First-principles data

- N at the Cu(001)/TiN(001) coincidence interface, A = 0.83 nm² per solute, coincidence lattice of 13:9 surface meshes, azimuthal rotation 33.7°, TiN strained by 1.5% and 1.5%: PBEsol (remark: the same calculation in r2SCAN missed its lab check; an idealized interface, with no sites tried inside the TiN) free-surface minus interface segregation energy per solute atom (Rice-Wang, negative = embrittling), with the solute on the TiN fracture surface 0.44 eV
- Cu_Co at the Σ3 (112)[1-10] STGB in fluorite-structured CoSi<sub>2</sub>, solute coverage of one atom per 1.04 nm²: r²SCAN (remark: not checked against measurements; the fracture surfaces are metastable) Rice-Wang strengthening energy per solute atom (positive = strengthening, negative = embrittling), solute in its most stable site on either fracture surface -1.23 eV, change in work of separation per area, solute in the most favourable surface site on either side of the fracture -0.19 J/m2, surface segregation energy from a substitutional site in bulk CoSi<sub>2</sub>, solute at its most stable site on either fracture surface (negative if bound) -1.43 eV
- W substituting for Cu at the coincidence interface of Al-terminated θ-CuAl<sub>2</sub>(001) with TiN(001), A = 0.72 nm² per solute, coincidence lattice of 1:4 surface meshes, azimuthal rotation 0°, TiN strained by 0.3% and 0.3%: RPBE (remark: the same calculation in r2SCAN missed its lab check; an idealized interface, with no sites tried inside the TiN; may depend strongly on the coverage) free-surface minus interface segregation energy per solute atom (Rice-Wang, negative = embrittling), with the solute on the CuAl<sub>2</sub> fracture surface 0.60 eV
- interstitial F at the (114)[1-10] symmetric tilt grain boundary in C11b WSi2, one solute atom per 0.82 nm²: PBEsol (remark: not checked against measurements; on the faces it's nearly two separate defects) Δ(2γ_int) per solute atom in the Rice-Wang model, solute in the as-cleaved position (negative = embrittling) -3.47 eV